Calculations on the band of the antisymmetric C-H stretch of CH3 bonded to N (the lower in wavenumber of 2 such; 7 modes per cell) at the reacting site after the step O-H* + Mo(NMe2)4 → O-Mo(NMe2)3* + HNMe2 on alpha-cristobalite SiO$_{2}$ (101) surface carrying 4.9 × 10¹⁴ single silanols/cm² (computational cell 1.6 nm² in area) with rev-vdW-DF2 (remark: such values missed their lab check in r2SCAN+rVV10; the product may have lower forms) yield an intensity-weighted harmonic frequency ΣI_iω_i/ΣI_i of 2937 cm^-1.